First-principles data

## Na$_{2}$Pd$_{3}$Pt$_{3}$GeSi$_{3}$ [#8]
r2SCAN, with the LDA for the positron results
positron lifetime in the perfect crystal: 183 ps

## lanthanum dialuminide [#191], vacancy: Al
r2SCAN, with the LDA for the positron results
positron lifetime in the perfect crystal: 213 ps
share of the positron within 2 Å of the missing Al: 54 %